Compound  Case  Theory  Average Bi–F bond length [Å]  Mean Bi–O(aqua) distance [Å]  Number of hydrogen bonds donated to outer-sphere water molecules  Number of hydrogen bonds accepted from outer-sphere water molecules
[BiF4(H2O)]⁻(aq)  square pyramidal, singlet  B3LYP-D4/C-PCM with 12 explicit outer waters  2.221  2.447  2  7